compound & symmetry & method & E$_f$ [eV atom⁻¹] \\
\hline
LiNiGa2 & Fm-3m & r²SCAN & -0.38 \\
tetragonal AsMo$_2$ & P4/nmm & r²SCAN & -0.02 \\
trigonal CuP$_2$ScZn & P3m1 & HSE06 & -0.83 \\
Sn3P4 & P-43m & r²SCAN & 0.03 \\
RaThHg2Pb2 & P-6m2 & r²SCAN & -0.49 \\
rhombohedral Hf$_3$O$_{30}$Pb$_{10}$Sn$_7$ & R3 & r²SCAN+rVV10 & -1.98 \\
monoclinic NpO$_6$W & Pc & r²SCAN+U & -2.62 \\
tetragonal AlAs$_4$CuGeSi & I-4 & HSE06 & -0.20 \\
monoclinic Bi$_2$I$_6$SbTe$_2$Tl & C2 & r²SCAN+rVV10 & -0.41 \\
cubic Ag$_2$CaLi & Fm-3m & r²SCAN & -0.17 \\
tetragonal BiRu$_2$Y$_5$ & I4/mcm & r²SCAN+rVV10 & -0.51 \\
InO$_3$Rh perovskite & - & revTPSS & -1.12 \\
tetragonal MgO$_2$Zn & P-4m2 & r²SCAN & -2.24 \\
orthorhombic LaO$_5$Tc & Cmcm & r²SCAN & -2.31 \\
monoclinic Ba$_2$InNpS$_6$ & P2$_1$/c & r²SCAN & -1.74 \\
VOs7 & P-6m2 & r²SCAN & -0.01 \\